Computed values

r²SCAN on r²SCAN+rVV10 geometries run on Mo(110) with half a monolayer of O adsorbed at three-fold hollows in a (2×1) pattern, C atom (in C6H15O3Si; bonded to 3 H and C; one of 3 alike) of reacted Si(OEt)4 (split into C6H15O3Si (on Mo and O) and C2H5O (on Mo)), coverage 0.89 per nm² (remark: other products may be lower) finished: Bader atomic charge q(C) in the electronic ground state = 0.01 e, highest minus lowest initial-state C 1s core-level shift (CLS) among like atoms = 0.34 eV
r²SCAN on r²SCAN+rVV10 geometries run on bare monoclinic HfO2(-111), C atom (bonded to 3 H and In; C-In 2.18 Å) of intact adsorbed InMe3, coverage 0.76 per nm² finished: Bader atomic charge q(C) in the electronic ground state = -0.41 e, QTAIM charge of C in the presence of the core hole, including the hole's charge = -1.20 e, ΔN_Bader of the adsorbate (core-hole state minus ground state, overestimates charge transfer) = 0.13
r²SCAN on r²SCAN+rVV10 geometries run on uncovered (0001) face of ruthenium, C atom (in C9H15Pt; bonded to 3 H and Pt; one of 3 alike) of the adsorbed product of the step Pt(MeCp)Me3 → C9H15Pt* + H* (Pt(MeCp)Me3 dissociates at a C-H bond of the ring's methyl), coverage 0.99 per nm² (remark: the product may have lower forms; a charge-transfer final state, so the main line may lie higher) finished: QTAIM charge of C in the presence of the core hole, including the hole's charge = -1.05 e, ΔN_Bader of the adsorbate (core-hole state minus ground state, overestimates charge transfer) = 0.85
r²SCAN on r²SCAN+rVV10 geometries run on a-SiO2 functionalized with OH at 4.1 groups/nm², C atom (in C11H24N3Zr; bonded to H, 2 C and Zr; one of 5 alike) of reacted ZrCp(NMe2)3 (turned into C11H24N3Zr (with H from the slab, on O)), coverage 0.69 per nm² (remark: one small patch, and a learned potential made the glass; the surface is metastable, as it has a lower form; other products may be lower) finished: Bader atomic charge q(C) in the electronic ground state = -0.16 e, QTAIM charge of C in the presence of the core hole, including the hole's charge = -1.27 e, ΔN_Bader of the adsorbate (core-hole state minus ground state, overestimates charge transfer) = 0.07, highest minus lowest initial-state C 1s core-level shift (CLS) among like atoms = 0.10 eV
r²SCAN on r²SCAN+rVV10 geometries run on uncovered (111) face of iridium, C atom (bonded to 3 F and C) of intact adsorbed CF3COOH, coverage 0.98 per nm² finished: Bader atomic charge q(C) in the electronic ground state = 1.87 e, QTAIM charge of C in the presence of the core hole, including the hole's charge = 0.90 e, ΔN_Bader of the adsorbate (core-hole state minus ground state, overestimates charge transfer) = 0.57
r²SCAN on r²SCAN+rVV10 geometries run on amorphous Si3N4 bearing 4.3 NH2 groups and 4.3 NH groups per square nanometer, C atom (in C7H6O; bonded to H, O and C, and to N of the surface) of reacted benzaldehyde (inserted into a surface Si-N bond), coverage 0.86 per nm² (remark: one small patch, and a learned potential made the glass; the surface is metastable, as it has a lower form; other products may be lower) finished: Bader atomic charge q(C) in the electronic ground state = 0.85 e, QTAIM charge of C in the presence of the core hole, including the hole's charge = -0.24 e, ΔN_Bader of the adsorbate (core-hole state minus ground state, overestimates charge transfer) = 0.66
r²SCAN on r²SCAN+rVV10 geometries run on a-Al2O3 functionalized with OH at 7.2 groups/nm², C atom (in C2F3O2; bonded to 2 O and C) of reacted CF3COOH (split into C2F3O2 (on Al) and H (on O)), coverage 0.90 per nm² (remark: one small patch, and a learned potential made the glass; the surface is metastable, as it has a lower form; other products may be lower) finished: Bader atomic charge q(C) in the electronic ground state = 1.80 e
r²SCAN on r²SCAN+rVV10 geometries run on uncovered (110) face of tungsten, C atom (bonded to 3 H and C; C-C 1.50 Å) of intact adsorbed acetone, coverage 0.88 per nm² finished: Bader atomic charge q(C) in the electronic ground state = -0.06 e, QTAIM charge of C in the presence of the core hole, including the hole's charge = -1.12 e, ΔN_Bader of the adsorbate (core-hole state minus ground state, overestimates charge transfer) = 0.52
r²SCAN on r²SCAN+rVV10 geometries run on gaseous bis(1-dimethylamino-2-methyl-2-propoxo)nickel (Ni(dmamp)2), C atom (bonded to 3 H and C; one of 4 alike), isolated molecule finished: Bader atomic charge q(C) in the electronic ground state = 0.02 e, QTAIM charge of C in the presence of the core hole, including the hole's charge = -1.09 e
r2SCAN run on 4H-CSi, P_C–C_i complex, 4H polytype, charge -1, on the C site with 4 Si at 1.88 to 1.90 Å finished: Bader charge of one C atom 1.4 Å from the defect center = -1.88 e, Bader charge of one Si atom 1.5 Å from the defect center = 2.64 e, Bader charge of one Si atom 1.9 Å from the defect center = 2.68 e, Bader charge of one C atom 2.0 Å from the defect center = -2.08 e, Bader charge of one Si atom 2.5 Å from the defect center = 2.80 e, ⟨q_Bader⟩ over 2 C atoms at 2.6 Å from the defect centre = -2.73 e
r²SCAN on r²SCAN+rVV10 geometries run on bare RuAl(110), C atom (bonded to 3 H and Si; one of 4 alike) of intact adsorbed SiMe4, coverage 1.00 per nm² finished: Bader atomic charge q(C) in the electronic ground state = -0.77 e, highest minus lowest initial-state C 1s core-level shift (CLS) among like atoms = 0.44 eV
r²SCAN on r²SCAN+rVV10 geometries run on bare TiN(100), C atom (in C3H7Cl2Si; bonded to 2 H, C and Si) of reacted Si(nPr)Cl3 (split into C3H7Cl2Si (on Ti) and Cl (on Ti)), coverage 0.86 per nm² (remark: other products may be lower) finished: Bader atomic charge q(C) in the electronic ground state = -0.59 e
r²SCAN on r²SCAN+rVV10 geometries run on Si0.5Ge0.5(100) surface with OH bound to the Si atom and H to the Ge atom of each dimer, on alternating sides of the row, C atom (in C5H8O2; bonded to 3 H and C; one of 2 alike) of reacted acetylacetone (enol) (inserted into a surface Ge-Si bond), coverage 0.82 per nm² (remark: one random arrangement of the alloy; other products may be lower) finished: Bader atomic charge q(C) in the electronic ground state = 0.01 e, QTAIM charge of C in the presence of the core hole, including the hole's charge = -1.09 e, ΔN_Bader of the adsorbate (core-hole state minus ground state, overestimates charge transfer) = 0.26, highest minus lowest initial-state C 1s core-level shift (CLS) among like atoms = 0.23 eV
r²SCAN on r²SCAN+rVV10 geometries run on amorphous InGaZnO4 with 6.9 OH per nm², C atom (in a molecule with no bond to the surface; bonded to 3 H and C; one of 2 alike) of intact adsorbed Ru(EtCp)2, coverage 0.86 per nm² (remark: one small patch, and a learned potential made the glass; the surface is metastable, as it has a lower form) finished: Bader atomic charge q(C) in the electronic ground state = -0.05 e, QTAIM charge of C in the presence of the core hole, including the hole's charge = -1.12 e, ΔN_Bader of the adsorbate (core-hole state minus ground state, overestimates charge transfer) = 0.07, highest minus lowest initial-state C 1s core-level shift (CLS) among like atoms = 0.05 eV
r²SCAN on r²SCAN+rVV10 geometries run on hydroxylated MgO(111), with 13.1 bridging OH per nm², C atom (in C6H6N; bonded to N and 2 C) of the adsorbed product of the step OH* + aniline → NHPh* + H2O, coverage 1.09 per nm² (remark: the product may have lower forms) finished: Bader atomic charge q(C) in the electronic ground state = 0.54 e, QTAIM charge of C in the presence of the core hole, including the hole's charge = -0.81 e, ΔN_Bader of the adsorbate (core-hole state minus ground state, overestimates charge transfer) = 0.13
r²SCAN on r²SCAN+rVV10 geometries run on bare CoSi2(111), ending in a Si-Co-Si trilayer, C atom (bonded to H, N and C, and to Si of the surface) of intact adsorbed pyrrole, coverage 0.91 per nm² finished: Bader atomic charge q(C) in the electronic ground state = -0.02 e, QTAIM charge of C in the presence of the core hole, including the hole's charge = -0.92 e, ΔN_Bader of the adsorbate (core-hole state minus ground state, overestimates charge transfer) = 0.63
r2SCAN run on excess carbon atom in a-Ta2N, in one cell, at the most stable site, with nearby atoms Ta 2.11, Ta 2.17, Ta 2.21, Ta 2.28, Ta 2.33, Ta 2.51 Å away (remark: a learned potential made the glass) finished: C Bader charge = -1.86 e, C partial volume (approx.) = 5.7 Å^3, Δr_max over all host atoms (found for N) = 0.54 Å
r²SCAN on r²SCAN+rVV10 geometries run on uncovered (111) face of rhodium, C atom (in CO; bonded to O, and to 3 Rh of the surface) of reacted COS (split into CO (on Rh) and S (on Rh)), coverage 1.01 per nm² (remark: other products may be lower) finished: Bader atomic charge q(C) in the electronic ground state = 0.77 e, QTAIM charge of C in the presence of the core hole, including the hole's charge = 0.07 e, ΔN_Bader of the adsorbate (core-hole state minus ground state, overestimates charge transfer) = 1.15
r²SCAN on r²SCAN+rVV10 geometries run on bare Pnma-NiSi(010) (shortest cell edge along b), C atom (in C3H9Si; bonded to 3 H and Si; one of 3 alike) of reacted SiMe3F (split into C3H9Si (on Si) and F (on Si)), coverage 0.89 per nm² (remark: the thin slab distorts; the surface is metastable, as it has a lower form; other products may be lower) finished: Bader atomic charge q(C) in the electronic ground state = -0.69 e, QTAIM charge of C in the presence of the core hole, including the hole's charge = -1.44 e, ΔN_Bader of the adsorbate (core-hole state minus ground state, overestimates charge transfer) = 0.74, highest minus lowest initial-state C 1s core-level shift (CLS) among like atoms = 0.16 eV